Within DFT-r2SCAN, Pca2_1 Hf0.5Zr0.5O2:Mo with 12.5% Mo and 6.25% charge-compensating vacancies, both on the cation sublattice (stress-free, one quasi-random Zr14Hf12Mo4O64 cell, single domain, axis 1 the long one and 3 along the polarization as counted from fluorite) (remark: not checked against measurements; the polar phase is strongly distorted) is found to have an elastic modulus C11 of 166 GPa, an elastic modulus C22 of 276 GPa, an elastic modulus C33 of 269 GPa, an elastic modulus C23 of 101 GPa, an elastic modulus C13 of 36 GPa and an elastic modulus C12 of 85 GPa.
gaseous MoH(CO) (name: carbonylhydridomolybdenum) was studied in ωB97M-V//ωB97X-D3(BJ), where its energy of the relaxed cation relative to the cation at the neutral geometry equals -0.88 eV.
the B + Os system (two neutral atoms in free space) (lowest electronic state found, relative to the separate atoms) was studied in scalar-relativistic CCSD(T) (remark: not checked against measurements), where its pair potential V(r) at r = 0.2 Å equals 6053.9 eV, its pair potential V(r) at r = 0.25 Å equals 3695.0 eV, its pair potential V(r) at r = 0.3 Å equals 2416.8 eV, its pair potential V(r) at r = 0.35 Å equals 1639.0 eV, its pair potential V(r) at r = 0.4 Å equals 1138.1 eV and its pair potential V(r) at r = 0.45 Å equals 809.5 eV.
Within DFT-r2SCAN, the twin boundary on the (323) plane of β-Sn (remark: r2SCAN puts another bulk phase lower; a lower structure may exist; may depend on the cell's size; the boundary is a wide layer) is found to have a radius of the largest empty sphere, measured to the nearest atom center of 2.85 Å.
Ga1 Rh1 Y1 in Pnma (r2SCAN structure, axes b < a < c) was studied in r²SCAN + Boltzmann transport with a constant mean free path (remark: this method missed its lab check; the bands' parts of the mean Hall coefficient nearly cancel, so unequal scattering could change even its sign; so anisotropic that a polycrystal's value can lie far from the mean), where its ordinary Hall coefficient R_0 at 295 K in a weak field parallel to a (negative for electron-like carriers) equals 4.86 ×10⁻¹⁰ m³/C, its ordinary R_H (B ∥ b, B → 0, 295 K) equals -10.8 ×10⁻¹⁰ m³/C, its ordinary Hall coefficient R_0 in the low-field limit (T = 295 K, H ∥ c, negative for electrons) equals 3.60 ×10⁻¹⁰ m³/C and its orientationally averaged weak-field ordinary Hall coefficient at 295 K equals -0.771 ×10⁻¹⁰ m³/C.
an O vacancy with added 2 H near the interface of amorphous Al2O3 on β-Ga2O3(-201) (1.1 Å into the amorphous Al2O3 from interface 1) was studied in HISS (remark: one site in one model; a lower structure may be missing; includes a wider rearrangement of the stack; not checked against measurements), where its passivation reaction energy (negative if exothermic) exchanging atoms with H2 molecules (Fermi level at mid-gap of β-Ga2O3) equals -0.86 eV.
gaseous WCl3Br (name: bromotrichlorotungsten) was studied in ωB97M-V without VV10//ωB97X-D3(BJ), where its dipole moment equals 0.02 D.
gaseous IrCp(CO) was studied in PW6B95-D3(BJ)//ωB97X-D3(BJ) (remark: the singlet is spin-contaminated, so the true gap may be twice this; strong spin-orbit coupling is left out), where its singlet–triplet gap (E_S − E_T) equals 6.1 kJ mol⁻¹.
the reaction AlH(Me-amd)* → AlH* + Me-amd* on Al/Rh-terminated RhAl(110) (Me-amd: N,N'-dimethylacetamidinate) was studied in RPBE//rev-vdW-DF2 (remark: a much lower path may exist; DFT didn't follow the whole path), where its transition-state energy relative to the adsorbed reactant equals 2.73 eV.
The reaction Mg* + 2 F* + SiI4(g) → Mg vacancy + MgFI(g) + SiFI3(g) at a top Mg atom (originally bonded to 5 F) on MgF2(110) (1.58 nm² cell) was studied in rev-vdW-DF2//r²SCAN+rVV10 (remark: r2SCAN+rVV10 missed its lab check on which materials etch), where its total reaction energy per atom removed equals 4.74 eV.
gaseous tBu-dad (name: 1,4-di-tert-butyl-1,4-diazabutadiene) was studied in ωB97M-V//ωB97X-D3(BJ), where its N 2p character of the excess-electron orbital in the relaxed anion equals 56 %, its C 2p character of the excess-electron orbital in the relaxed anion equals 40 % and its RMS radius of the excess-electron orbital in the relaxed anion equals 2.1 Å.
gaseous Rh(O2CH)2 (name: bis(formato)rhodium) was studied in binary-encounter-Bethe (BEB) theory on Hartree-Fock orbitals with an ωB97M-V threshold (remark: not checked against measurements; Hartree-Fock's electronic state may differ from DFT's), where its total electron-impact ionization cross section Q_ion(70 eV) equals 12.5 Å², its total electron-impact ionization cross section Q_ion(100 eV) equals 13.0 Å², its total electron-impact ionization cross section Q_ion(200 eV) equals 11.4 Å², its total electron-impact ionization cross section Q_ion(500 eV) equals 7.23 Å² and its total electron-impact ionization cross section Q_ion(1000 eV) equals 4.53 Å².
An ordered monolayer of the phosphonic acid C10H6F17O3P (R-PO(OH)2 → RPO3H* + H*, R = 1H,1H,2H,2H-perfluorodecyl, H* on a surface anion) on bare monoclinic WO3(001) was studied in BEEF-vdW on rev-vdW-DF2 geometries (remark: this kind of calculation missed its lab check; at one density or more, protons moved, so the layer isn't quite the equation's product), where its surface coverage giving the lowest energy per molecule, out of 1.84 and 3.69 equals 1.84 molecules/nm².
an intermediate in the gas-phase ligand metathesis Hf(CH3O)4 + BH3 → HfH(CH3O)3 + BH2OCH3 (singlet, with both the old and the new bonds) was studied in ωB97X-D3(BJ), where its r(B–O) for the bond made in the reaction equals 1.52 Å and its Mayer bond order of the B–O bond formed in the reaction equals 0.78.
the gas-phase reaction Sn(triaz)2 → Sn(triaz) + triaz (triaz: 1,3-diisopropyltriazenido) was studied in a collision-limit estimate on ωB97M(2)//PBE0-D3(BJ) (remark: not checked against measurements), where its log10(k∞,max/s⁻¹) at 200 °C equals -11.4, its log10(k∞,max/s⁻¹) at 300 °C equals -5.6 and its log10(k∞,max/s⁻¹) at 400 °C equals -1.5.
Within HSE06//r²SCAN+rVV10, Br/Ge(100), coverage 3.1 Br nm⁻², adsorbed on the clean p(2×2) buckled-dimer reconstruction (1.28 nm² cell) (remark: r2SCAN+rVV10 missed its lab check on level shifts) is found to have a vacuum level shift relative to the unmodified surface, referenced to the electrostatic potential deep in the slab of 0.81 eV.
Within optB88-vdW//rev-vdW-DF2, the reaction Mo((CH3)3CN)2(N(CH3)2)2* → Mo((CH3)3CN)2(CH3NCH2)(N(CH3)2)* + H* on Si-terminated tetragonal MoSi2(112) (remark: this method puts whole depositions too far uphill) is found to have a reaction energy relative to isolated adsorbed species, without coadsorbate interactions of 0.07 eV.
Within PBE0-D3(BJ), the gas-phase reaction WO2(NMe2)2 → WO2H(NMe2) + MeN=CH2 (remark: not checked against measurements) is found to have a reaction enthalpy at 298 K of 185.1 kJ mol⁻¹ and a reaction entropy ΔS_r (298 K, 1 bar) of 175 J/(mol K).
Within scalar-relativistic r²SCAN, an isolated pair of neutral V and As atoms (lowest electronic state found, classical scattering by the repulsive part of the potential, As striking V at rest, by laboratory energy) (remark: not checked against measurements) is found to have an elastic stopping cross section at 247 eV of 447 eV Å², an elastic stopping cross section at 741 eV of 820 eV Å², an elastic stopping cross section at 2471 eV of 1380 eV Å² and an elastic stopping cross section at 7412 eV of 2080 eV Å².
Within DD-r²SCAN, interstitial N in monoclinic HfO2 in P21/c (net spin 1 μB at charge +2 and 0 μB at charge +1) (remark: such values missed their lab check) is found to have a luminescence band width at 0 K for capture of an electron by the defect with charge +2 of 0.47 eV.
Within PBE0-D3(BJ)//ωB97X-D3(BJ), the gas-phase ion-pair formation e⁻ + iPrOH → CH3CHOH⁺ + CH3⁻ + e⁻ (parent molecule: isopropanol) (remark: not checked against measurements) is found to have a reaction threshold energy from thermochemistry at 0 K of 10.34 eV.
Within DFT-r2SCAN, a cobalt interstitial (Co_i) in aluminum arsenide (remark: this charge state isn't settled) is found to have a nearest-neighbour Co–As distance, charge state 0 of 2.37 Å.
Within r²SCAN+rVV10, the reaction Mo(NtBu)2(NMe2)* + H2 → MoH(NtBu)2* + HNMe2 on amorphous Al2O3 (7.2 OH per nm²) with Mo(NtBu)2(NMe2)2 chemisorbed at a surface O-H site as O-Mo(NtBu)2(NMe2)* after loss of one dimethylamine molecule (2.22 nm² cell) (remark: one patch of a glass that a learned potential made; the precursor's own reaction is doubtful; the slab has a lower form) is found to have a ZPE(TS) − ZPE(separated reactants) of 0.14 eV.
Within rev-vdW-DF2, tungsten dichloride dioxide in Pmc2_1 (remark: has imaginary modes) is found to have a maximum phonon frequency without LO-TO splitting of 1052 cm⁻¹, a zero-point energy of 0.055 eV/atom and a molar vibrational entropy at 298 K (per mole of formula units) of 136.8 J/(mol K).
Within DFT-r2SCAN, an In atom (neighbours O at 2.11, 2.14, 2.21, 2.24, 2.31 and 2.40 Å; nearest metal Zn at 2.90 Å; 3.91 Å from the defect) at an O vacancy (charge +1; the missing O was bonded to 2 In and 2 Zn; nearest metals Zn at 2.0 Å, In at 2.1 Å, In at 2.3 Å, Zn at 2.4 Å and In at 3.2 Å) in amorphous indium gallium zinc oxide with an atomic ratio of In:Ga:Zn = 1:1:2 (remark: not checked against measurements; a learned potential made the glass; this method's Ga and In couplings were 30 to 70% too small in two measured radicals; the isotropic part lacks core polarization; this form is never the stable one in HSE06) is found to have a ¹¹⁵In Fermi contact hyperfine coupling of 110 MHz, a ¹¹⁵In hyperfine interaction along the principal axis of weakest coupling of 109 MHz, a ¹¹⁵In hyperfine coupling tensor principal component (intermediate in magnitude) of 109 MHz and a ¹¹⁵In A-tensor principal value (largest by absolute value) of 112 MHz.
Within scalar-relativistic Hartree-Fock, the Nb + Ba system (two neutral atoms in free space) (lowest electronic state found, head-on collision, by centre-of-mass energy) (remark: not checked against measurements) is found to have a distance of closest approach at 1 eV of 2.450 Å, a distance of closest approach at 3 eV of 2.195 Å, a distance of closest approach at 10 eV of 1.878 Å, a distance of closest approach at 30 eV of 1.586 Å, a distance of closest approach at 100 eV of 1.271 Å and a distance of closest approach at 300 eV of 0.986 Å.
Within DFT-r2SCAN, rhodium replacing zirconium (Rh_Zr) in baddeleyite (zirconia) (net spin 1 μB at charge -2 and 0 μB at charge -3) (remark: one charge is never the lowest (negative U); such barriers missed their lab check, and real ones can be far lower) is found to have a classical barrier to electron trapping by the defect in charge state -2, from configuration-coordinate curves of 0.02 eV and an E_b (Marcus), electron capture, q = -2 of 0.01 eV.
Within RPBE, titanium-vacancy-assisted migration of titanium-site gallium in hexagonal close-packed titanium (path: the lowest for long-range travel within one plane) (remark: a rival form or path lies close; the same calculation in PBEsol missed its lab check) is found to have a lowest principal value of the migration dipole tensor, P_saddle − ⟨P_ground⟩ with the ground state averaged over its orientations (positive when it dilates the lattice) of -2.3 eV, a middle eigenvalue of ΔP = P_saddle − ⟨P_ground state⟩, with ⟨ ⟩ the average over orientations (positive for lattice expansion) of -1.3 eV and a largest principal value of the saddle-point elastic dipole tensor relative to the orientationally averaged ground-state dipole tensor (positive for lattice expansion) of 8.5 eV.
Within HSE06-D3(BJ)//r²SCAN+rVV10, the reaction O-SiMe3* + SiH2Cl2 → O-SiH2Cl* + SiMe3Cl (inhibitor's displacement; following O-H* + SiMe3(NMe2) → O-SiMe3* + HNMe2; the grafted Si is bonded to one O of the surface) on α-cristobalite SiO2(101) with 4.9 single silanols per nm² (1.63 nm² cell) (remark: not checked against measurements) is found to have an activation energy from the adsorbed state of 2.27 eV, a ΔE‡ measured from the infinitely separated reactants of 1.75 eV and a ΔE‡_overall, largest rise from any state to a subsequent one, desorption step included of 2.27 eV.
the dissociation of adsorbed HCHO into adsorbed CH2 and O on Ru(0001) at an EtCp precoverage of 1.9 nm⁻² (1.59 nm² cell) was studied in r²SCAN+rVV10//rev-vdW-DF2 (remark: the same calculation in rev-vdW-DF2 missed its lab check on clean surfaces' barriers; any barrier to entering the layer is left out), where its E_TS relative to the gas-phase reactant equals -0.56 eV.
Within r²SCAN-D4//rev-vdW-DF2, solid Ti(C7H9N)Br4 (C7H9N has SMILES Cc1cccc(C)n1) (molecular crystal, space group C2, 2 formula units per primitive cell) (remark: the same calculation in rev-vdW-DF2 missed its lab check on differences between like compounds; melting and decomposition are ignored; this method overstates metal-organics' vapor pressures, on average over tenfold) is found to have a log10 vapour pressure (Pa) at 25 °C of -2.2, a log10 vapour pressure (Pa) at 125 °C of 2.3, a log10 vapour pressure (Pa) at 175 °C of 3.8, a log10 vapour pressure (Pa) at 225 °C of 5.0 and a T_sub at a vapor pressure of 1 Torr of 393 K.
Within RPBE//rev-vdW-DF2, Al(CH2CHCH2)(CH3)2 on Al/Co-terminated CoAl(110) (remark: the same calculation in rev-vdW-DF2 missed its lab check on binding energies; a bond is so stretched that an adsorbate may be little more than its pieces; some starts fell apart, so it may be short-lived) is found to have a harmonic-oscillator adsorption free energy at 10 Pa, 200 °C of 0.14 eV, a harmonic-oscillator adsorption free energy at 10 Pa, 300 °C of 0.43 eV and a harmonic-oscillator adsorption free energy at 10 Pa, 400 °C of 0.71 eV.